Simulation summary

Crystal & Space group & System & Functional & Remark & Density of states within about 0.2 eV of the Fermi energy [states/eV per atom] \\
\hline
Ca4Sb2N & - & (100) film, about 10 Å thick (on the ordered crystal's own axes), with Sr for the outermost Ca & PBEsol & - & 0.961 \\
NbNi(101) surface & P4/mmm, no. 123 & film thickness 13.2 Å & r2SCAN & - & 1.056 \\
PdAg$_4$Sn(010) surface & C2/m, no. 12 & film thickness 8.5 Å & LDA (VWN) & - & 0.308 \\
Au8Ge & I4/mmm & (110) surface, 6.2 Å film & PBEsol & doubtful & 0.391 \\